According to HSE06, Sr7W4O19 [C2/m] has a calculated electronic band gap of 4.24 eV.
At the HSE06 level, Bi₇Ga₁₆CrS₃₂ [I4, no. 79] shows a calculated electronic band gap of 1.92 eV.
According to HSE06, In₃₆TcTe₁₇Se₁₈ [P3m1, no. 156] has a calculated electronic band gap of 0.69 eV.
At the HSE06 level, NaUF₆ [Fm3̄m, no. 225] shows a calculated electronic band gap of 4.36 eV.